Computed values

* intermetallic Y$_{2}$Mg$_{3}$Zn$_{2}$ (space group C2/m): r2SCAN plasma frequency 3.93 eV, rms Fermi velocity 4.28 ×10⁵ m/s, resistivity times mean free path 14.9 ×10⁻¹⁶ Ω m², lowest plasma frequency 3.30 eV, highest plasma frequency 4.69 eV, resistivity times mean free path along best axis 10.9 ×10⁻¹⁶ Ω m²
* lanthanum yttrium telluride (LaY$_{5}$Te$_{6}$) (space group C2/m): r2SCAN+rVV10 formation energy -1.59 eV per atom